First-principles data

When a free-standing (101) slab of monoclinic (P21/c) ZrO₂ with 3 cation layers (no adsorbates) is calculated with r2SCAN+rVV10 (remark: not checked against measurements; it may have no barrier to the lower form; only metastable), the in-plane surface stress τ in the direction of the 5.23 Å cell vector (positive in tension) is -0.69 N/m, the surface stress component perpendicular to the 5.23 Å axis (positive in tension) is 2.01 N/m and the magnitude of the surface stress fxy (x along the 5.23 Å cell edge) is 0.53 N/m.